Zr3TiN (zirconium titanium nitride) (space group C2/m); r²SCAN; mean Ti–neighbor distance (2 nearest neighbors): 2.064 Å
Ti3Nb3C2 (titanium niobium carbide) (space group Pmm2); r²SCAN; mean Ti–neighbor distance (2 nearest neighbors): 2.142 Å